First-principles data

Task: estimate the HSE06 result for the (100) surface plane of CaMgPt2Al [I-4m2, #119] (thickness t = 8.2 Å).
Answer: calculated electronic band gap 0.00 eV

Task: estimate the HSE06 result for FrK2As [Fm-3m].
Answer: calculated electronic band gap 1.15 eV

Task: estimate the HSE12 result for Rh5Cu2 [Immm].
Answer: calculated electronic band gap 0.00 eV

Task: estimate the rMS-RPBEl result for Sc5As4S [Immm].
Answer: calculated electronic band gap 0.00 eV

Task: estimate the PBEsol result for a thin (010)-oriented layer of AgAlTe2 (~9 Å slab cut parallel to {110} of the cubic parent structure, with Se occupying the outermost Te sites).
Answer: calculated electronic band gap 1.11 eV

Q: What does r²SCAN give for Pb6HfO8 [Fm-3m, #225]?
A: The calculated electronic band gap is 0.48 eV.

Q: What does HSEsol give for the (10-10) surface plane of ZrRhAs [P-62m, #189] (thickness t = 11.5 Å)?
A: The calculated electronic band gap is 0.00 eV.

Q: What does PBEsol give for Ti3Co2IrRh3Al3 [Imm2, #44]?
A: The calculated electronic band gap is 0.00 eV.

Task: estimate the r²SCAN result for Sr3IrC3P2N [Pm, #6].
Answer: calculated electronic band gap 0.29 eV

Task: estimate the HISS result for Ti2In2N [R-3m].
Answer: calculated electronic band gap 0.00 eV

Task: estimate the HSE06 result for a (110) film of Ta3W (about 9 Å thick, with Mo for the outermost W).
Answer: calculated electronic band gap 0.00 eV

Q: What does PBEsol give for Pt3AuPd2Cu6 [I4mm, #107]?
A: The calculated electronic band gap is 0.00 eV.

Q: What does r²SCAN+SOC give for KCuTe [P-6m2, #187]?
A: The calculated electronic band gap is 0.77 eV.

Q: What does HSE06 give for the (0001) surface plane of Fe3As [P63/mmc, #194] (thickness t = 8.4 Å)?
A: The calculated electronic band gap is 0.00 eV.

Task: estimate the HSE06 result for LiAgAlGaS4 [I-4, #82].
Answer: calculated electronic band gap 3.53 eV

Q: What does HSE06 give for the (10-10) surface plane of AcOH [R-3m, #166] (thickness t = 7.2 Å)?
A: The calculated electronic band gap is 3.40 eV.